Calculated properties

Compound	Symmetry	System	expt.	Functional	Remark	me* [m_e]
Zr2HfSr3O9	#123	under uniaxial strain of -1% in the [001] direction	-	DFT (PBEsol)	-	0.49
HfSSe	R3m	+2% uniaxial strain along [1-100], other dimensions held	-	DFT (LDA)	doubtful: the gap is so narrow that the bands may be inverted	0.25
YAlN2	R-3m	-	-	AM05	-	0.30
SrSi6N8	#44	-	-	DFT (PBEsol)	-	1.59
Zr2PbBaO6	#8	-	-	DFT (PBEsol)	-	0.66
rocksalt lead(II) sulfide	-	-	electron mass 0.16 m_e (300 K, n-type, 1-17e17 cm-3, apparent Faraday mass assuming spherical energy surfaces, Faraday rotation)	DFT (PBE)	-	0.16
SiGe	Cm	+1.2% biaxial strain in the (001) plane	-	DFT (PBEsol)	doubtful: the gap is so narrow that the bands may be inverted	0.27
K3SI	#146	-	-	PBE+D3(BJ)	-	0.36